DFT results

Hf2NpSe6 (C2/m)
functional: r2SCAN+rVV10
conduction-band mass along the layers: 2.3 m_0
n-type DOS effective mass: 7.8 m_0
effective density of states for electrons at T = 300 K: 5.5e+20 cm⁻³
ΔE to next CB (same spin): 0.01 eV
hole mass: 1.2 m_0
in-plane effective mass of holes: 2.7 m_0

Nb4P2S21 (C2)
functional: r2SCAN+rVV10
conduction-band mass along the layers: 3.8 m_0
n-type DOS effective mass: 5.2 m_0
effective density of states for electrons at T = 300 K: 2.9e+20 cm⁻³
energy separation to the next conduction band: 0.07 eV
hole mass: 6.8 m_0
in-plane effective mass of holes: 4.6 m_0

C5H4N2O5Pb (P21/c)
functional: r2SCAN+rVV10
conduction-band mass along the layers: 2.8 m_0
n-type DOS effective mass: 2.4 m_0
effective density of states for electrons at T = 300 K: 9.4e+19 cm⁻³
energy separation to the next conduction band: 0.00 eV
hole mass: 4.9 m_0
in-plane effective mass of holes: 4.6 m_0

TlBrF (Pm)
functional: r2SCAN+rVV10
conduction-band mass along the layers: 0.78 m_0
n-type DOS effective mass: 1.4 m_0
effective density of states for electrons at T = 300 K: 4.1e+19 cm⁻³
energy separation to the next conduction band: 2.92 eV
hole mass: 1.0 m_0
in-plane effective mass of holes: 2.8 m_0

Li2H4TeO6 (C2/c)
functional: r2SCAN+rVV10
conduction-band mass along the layers: 0.58 m_0
n-type DOS effective mass: 0.55 m_0
effective density of states for electrons at T = 300 K: 1e+19 cm⁻³
energy separation to the next conduction band: 1.31 eV
hole mass: 6.1 m_0
in-plane effective mass of holes: 5.4 m_0

C3H4EuN4O3 (P21/c)
functional: r2SCAN+rVV10
conduction-band mass along the layers: 0.89 m_0
n-type DOS effective mass: 0.52 m_0
effective density of states for electrons at T = 300 K: 9.3e+18 cm⁻³
ΔE to next CB (same spin): 0.50 eV
energy offset to the CBM of the other spin channel: 0.09 eV
hole density-of-states effective mass: 23 m_0

Ag2MnP2S6 (C2/c)
functional: r2SCAN+rVV10
conduction-band mass along the layers: 0.38 m_0
n-type DOS effective mass: 1.0 m_0
effective density of states for electrons at T = 300 K: 2.5e+19 cm⁻³
ΔE to next CB (same spin): 0.00 eV
hole mass: 5.2 m_0
in-plane effective mass of holes: 9.0 m_0

TlGaGeF6 (C2)
functional: DFT (r2SCAN)
conduction-band mass along the layers: 2.1 m_0
n-type DOS effective mass: 4.2 m_0
effective density of states for electrons at T = 300 K: 2.2e+20 cm⁻³
energy separation to the next conduction band: 0.26 eV
hole mass: 8.7 m_0
in-plane effective mass of holes: 11 m_0

ZrS2Cl2 (C2/m)
functional: r2SCAN+rVV10
conduction-band mass along the layers: 4.7 m_0
n-type DOS effective mass: 7.1 m_0
effective density of states for electrons at T = 300 K: 4.7e+20 cm⁻³
energy separation to the next conduction band: 0.61 eV
hole mass: 2.3 m_0
in-plane effective mass of holes: 4.2 m_0

AlPSe (C2/m)
functional: r2SCAN+rVV10
conduction-band mass along the layers: 0.23 m_0
n-type DOS effective mass: 0.86 m_0
effective density of states for electrons at T = 300 K: 2e+19 cm⁻³
energy separation to the next conduction band: 1.22 eV
hole mass: 0.96 m_0
in-plane effective mass of holes: 0.75 m_0

WNBr3 (P-1)
functional: r2SCAN+rVV10
conduction-band mass along the layers: 3.9 m_0
n-type DOS effective mass: 5.2 m_0
effective density of states for electrons at T = 300 K: 3e+20 cm⁻³
energy separation to the next conduction band: 0.02 eV
hole mass: 4.5 m_0
in-plane effective mass of holes: 6.1 m_0

Sb2OSeS (C2/m)
functional: r2SCAN+rVV10
conduction-band mass along the layers: 1.6 m_0
n-type DOS effective mass: 0.73 m_0
effective density of states for electrons at T = 300 K: 1.6e+19 cm⁻³
energy separation to the next conduction band: 0.39 eV
hole mass: 1.1 m_0
in-plane effective mass of holes: 1.8 m_0